{"compound": "trigonal Pa₂N₂Te(112̄2) slab", "space_group": "P3̄m1", "method": "r2SCAN+rVV10", "surface energy [J/m2]": 1.34}
{"compound": "tetragonal Ce₂BiN₂(103) slab", "space_group": "I4/mmm", "method": "r2SCAN meta-GGA", "surface energy [J/m2]": 0.76}
{"compound": "YAl2Ge2", "space_group": "P-3m1", "system": "(10-11) surface", "method": "DFT (PBE)", "surface energy [J/m2]": 0.68}
{"compound": "cubic Ni₃S₄(100) slab", "space_group": "Fd3̄m", "system": "nonmagnetic calculation", "method": "DFT (PBE)", "surface energy [J/m2]": 0.50}
{"compound": "tetragonal Ir₅In₂Ga₄(001) slab", "space_group": "I4/mmm", "method": "r2SCAN meta-GGA", "surface energy [J/m2]": 0.51}
{"compound": "LaScAg2", "space_group": "Fm-3m", "system": "(110) surface", "method": "DFT (PBE)", "surface energy [J/m2]": 0.80}
{"compound": "tetragonal SrSnP(110) slab", "space_group": "P4/nmm", "method": "r2SCAN+rVV10", "surface energy [J/m2]": 0.54}
{"compound": "Ba3PtO", "space_group": "Pnma", "system": "(001) surface", "method": "r2SCAN+rVV10", "surface energy [J/m2]": 0.56}
{"compound": "BaY2MgO5", "space_group": "Immm", "system": "(001) surface", "method": "r2SCAN meta-GGA", "surface energy [J/m2]": 1.27}
{"compound": "hexagonal CaBeSi(0001) slab", "space_group": "P6₃/mmc", "method": "r2SCAN meta-GGA", "surface energy [J/m2]": 1.26}
{"compound": "hexagonal La₃Mg₃Ni₂Ag(202̄1) slab", "space_group": "P6̄2m", "system": "nonmagnetic calculation", "method": "r2SCAN meta-GGA", "surface energy [J/m2]": 0.91}
{"compound": "tetragonal Nb₄N₃(100) slab", "method": "DFT (PBE)", "surface energy [J/m2]": 1.57}